## Al1 Cu1 Ge1 S4 (I-4)
DFT (r2SCAN) results
highest thickness-shear piezoelectric coupling K²: 0.8 %
thin-film piezo coefficient e31f (max.): 0.19 C m⁻²
maximum energy harvesting figure of merit: 0.43 GPa

## Bi4 Mg1 O8 (P1)
DFT (r2SCAN) results
highest thickness-shear piezoelectric coupling K²: 35.3 %
thin-film piezo coefficient e31f (max.): 2.39 C m⁻²
maximum energy harvesting figure of merit: 17.8 GPa

## H7 N2 O5 P1 V1 (P2_1)
r2SCAN+U+rVV10 and HSE06 results
highest thickness-shear piezoelectric coupling K²: 3.9 %
thin-film piezo coefficient e31f (max.): 0.21 C m⁻²
maximum energy harvesting figure of merit: 0.85 GPa

## As2 In1 O8 Sc1 (I-4m2)
DFT (r2SCAN) results
highest thickness-shear piezoelectric coupling K²: 1.0 %
thin-film piezo coefficient e31f (max.): 0.33 C m⁻²
maximum energy harvesting figure of merit: 1.1 GPa

## Bi1 Ce1 Pd1 (F-43m)
r2SCAN+rVV10 and HSE06 results
highest thickness-shear piezoelectric coupling K²: 0.4 %
thin-film piezo coefficient e31f (max.): 0.20 C m⁻²
maximum energy harvesting figure of merit: 0.24 GPa

## CaCoFeF6 (P42nm)
r2SCAN+U and HSE06 results
highest thickness-shear piezoelectric coupling K²: 0.5 %
thin-film piezo coefficient e31f (max.): 0.13 C m⁻²
maximum energy harvesting figure of merit: 0.26 GPa

## C1 O1 S1 (R3m)
r2SCAN+rVV10 and r2SCAN results
highest thickness-shear piezoelectric coupling K²: 1.8 %
thin-film piezo coefficient e31f (max.): 0.04 C m⁻²
maximum energy harvesting figure of merit: 0.1 GPa

## Ca1 P2 Sr2 (Cmc2_1)
r2SCAN+rVV10 and r2SCAN results
highest thickness-shear piezoelectric coupling K²: 1.7 %
thin-film piezo coefficient e31f (max.): 0.20 C m⁻²
maximum energy harvesting figure of merit: 0.3 GPa

## Ba4 C2 Cu1 Li1 O10 (I-42m)
DFT (r2SCAN) results
highest thickness-shear piezoelectric coupling K²: 3.1 %
thin-film piezo coefficient e31f (max.): 0.52 C m⁻²
maximum energy harvesting figure of merit: 1.6 GPa

## KSbP2Se6 (P21)
r2SCAN+rVV10 and r2SCAN results
highest thickness-shear piezoelectric coupling K²: 3.4 %
thin-film piezo coefficient e31f (max.): 0.22 C m⁻²
maximum energy harvesting figure of merit: 0.43 GPa

## chalcopyrite AgGaS2 (I-42d)
DFT (r2SCAN) results
highest thickness-shear piezoelectric coupling K²: 5.1 %
thin-film piezo coefficient e31f (max.): 0.35 C m⁻²
maximum energy harvesting figure of merit: 1.5 GPa

## Ag1 Ga1 Mg2 Se4 (I-42m)
r2SCAN+rVV10 and r2SCAN results
highest thickness-shear piezoelectric coupling K²: 2.5 %
thin-film piezo coefficient e31f (max.): 0.22 C m⁻²
maximum energy harvesting figure of merit: 0.7 GPa